DFT results

tetragonal Fe2CoPt2Ni (space group P4mm, #99) by r2SCAN → electronic DOS in a window of about ±0.2 eV centered on the Fermi energy 0.833 states/eV per atom, spin polarization P close to the Fermi level -66.44 %, largest atomic spin magnetic moment 3.243 μ_B
Y5SnSe4 (space group I4/m), (100) surface, 4.6 Å film by r2SCAN (remark: doubtful) → electronic DOS in a window of about ±0.2 eV centered on the Fermi energy 0.407 states/eV per atom
orthorhombic Ir5Rh (space group Amm2, #38), (110) face, 6.9 Å film by HSE06 → electronic DOS in a window of about ±0.2 eV centered on the Fermi energy 0.774 states/eV per atom
tetragonal RuRh2Pt (space group I-4m2, #119), (100) face, 9.5 Å film by r2SCAN+SOC (remark: doubtful) → electronic DOS in a window of about ±0.2 eV centered on the Fermi energy 1.413 states/eV per atom
tetragonal HfZn8 (space group I4/mmm, #139), (100) face, 8.3 Å film by r2SCAN+SOC → electronic DOS in a window of about ±0.2 eV centered on the Fermi energy 0.361 states/eV per atom
hexagonal Sc2SbSe (space group P-6m2, #187), (11-20) face, 3.9 Å film by PBEsol → electronic DOS in a window of about ±0.2 eV centered on the Fermi energy 0.687 states/eV per atom
Zr6PdSe2, (10-10) film, about 13 Å thick (on the ordered crystal's own axes), with Hf for the outermost Zr by MS-B86bl → electronic DOS in a window of about ±0.2 eV centered on the Fermi energy 0.870 states/eV per atom
Y3Pd2Zn (space group P-3m1), (10-10) surface, 4.3 Å film by HSE06 → electronic DOS in a window of about ±0.2 eV centered on the Fermi energy 0.666 states/eV per atom
hexagonal Sc4ZnC2Bi (space group P-6m2, #187), (11-20) face, 8.4 Å film by r2SCAN+rVV10 → electronic DOS in a window of about ±0.2 eV centered on the Fermi energy 0.627 states/eV per atom
trigonal SrAu2Ga2Sn (space group P-3m1, #164), (11-20) face, 9.0 Å film by HSE12s → electronic DOS in a window of about ±0.2 eV centered on the Fermi energy 0.358 states/eV per atom
monoclinic Ca2W2N5 (space group C2/m, #12), (001) face, 22.8 Å film by r2SCAN+D3(BJ) → electronic DOS in a window of about ±0.2 eV centered on the Fermi energy 0.253 states/eV per atom
NbAu2 (space group P6/mmm), (10-10) surface, 12.0 Å film by HSE06 → electronic DOS in a window of about ±0.2 eV centered on the Fermi energy 0.609 states/eV per atom
YNi2Zn4, (100) film, about 10 Å thick (on the ordered crystal's own axes), with Mg for the outermost Zn by PBEsol → electronic DOS in a window of about ±0.2 eV centered on the Fermi energy 0.700 states/eV per atom
tetragonal Y2ScZn (space group P4mm, #99), (110) face, 7.3 Å film by r2SCAN+SOC → electronic DOS in a window of about ±0.2 eV centered on the Fermi energy 1.633 states/eV per atom
orthorhombic RuRh5Al6 (space group Immm, #71), (001) face, 18.9 Å film by LDA → electronic DOS in a window of about ±0.2 eV centered on the Fermi energy 0.280 states/eV per atom
Sc4Co2Cu (space group R-3m) by PBEsol → electronic DOS in a window of about ±0.2 eV centered on the Fermi energy 0.709 states/eV per atom
orthorhombic PdAg5 (space group Cmmm, #65) by HSE06 → electronic DOS in a window of about ±0.2 eV centered on the Fermi energy 0.214 states/eV per atom
monoclinic HfSnSSe3 (space group Pm, #6) by rVV10 → electronic DOS in a window of about ±0.2 eV centered on the Fermi energy 0.198 states/eV per atom, Hill-averaged shear modulus G_H 15.31 GPa, Young's modulus (Voigt–Reuss–Hill average) 38.90 GPa, ν (Hill average) 0.271
tetragonal InSn2 (space group I4/mmm, #139), (001) face, 7.4 Å film by LDA+SOC (remark: doubtful) → electronic DOS in a window of about ±0.2 eV centered on the Fermi energy 0.689 states/eV per atom
tetragonal Pt8Te (space group I4/mmm, #139), (001) face, 7.9 Å film by r2SCAN → electronic DOS in a window of about ±0.2 eV centered on the Fermi energy 1.078 states/eV per atom
hexagonal CaNi2Ga (space group P6_3/mmc, #194) by vdW-DF-cx → electronic DOS in a window of about ±0.2 eV centered on the Fermi energy 0.621 states/eV per atom
Ti4W (space group P21/m) by HISS → electronic DOS in a window of about ±0.2 eV centered on the Fermi energy 0.504 states/eV per atom
hexagonal Mg2Ni3In (space group P6_3/mmc, #194), (10-10) face, 8.8 Å film by r2SCAN+rVV10 → electronic DOS in a window of about ±0.2 eV centered on the Fermi energy 0.610 states/eV per atom
tetragonal ScTi2Ga4 (space group I4/mmm, #139) by r2SCAN → electronic DOS in a window of about ±0.2 eV centered on the Fermi energy 0.700 states/eV per atom
Zn3In, (001) film, about 8 Å thick, with Pb for the outermost In by PBEsol (remark: doubtful) → electronic DOS in a window of about ±0.2 eV centered on the Fermi energy 0.205 states/eV per atom
cubic La2NiGa6 (space group Fm-3m, #225), (111) face, 15.3 Å film by PBEsol → electronic DOS in a window of about ±0.2 eV centered on the Fermi energy 0.426 states/eV per atom
VRu3, (111) film, about 9 Å thick, with Ni for the outermost Ru by MS-B86bl → electronic DOS in a window of about ±0.2 eV centered on the Fermi energy 1.107 states/eV per atom
Nb3Pd2 (space group I4/mmm), (101) surface, 5.5 Å film by HSE06 → electronic DOS in a window of about ±0.2 eV centered on the Fermi energy 0.654 states/eV per atom
hexagonal Nb2CuC (space group P6_3/mmc, #194), (11-20) face, 7.8 Å film by HSE06 → electronic DOS in a window of about ±0.2 eV centered on the Fermi energy 0.504 states/eV per atom
VGeSb, (100) film, about 7 Å thick (on the ordered crystal's own axes), with Nb for the outermost V by PBEsol → electronic DOS in a window of about ±0.2 eV centered on the Fermi energy 0.856 states/eV per atom, spin polarization P close to the Fermi level -0.20 %, largest atomic spin magnetic moment 0.115 μ_B
tetragonal CaZrIr2Al (space group I-4m2, #119) by r2SCAN → electronic DOS in a window of about ±0.2 eV centered on the Fermi energy 0.476 states/eV per atom
rhombohedral Sc4HfN4 (space group R-3m, #166) by HSE03 → electronic DOS in a window of about ±0.2 eV centered on the Fermi energy 0.300 states/eV per atom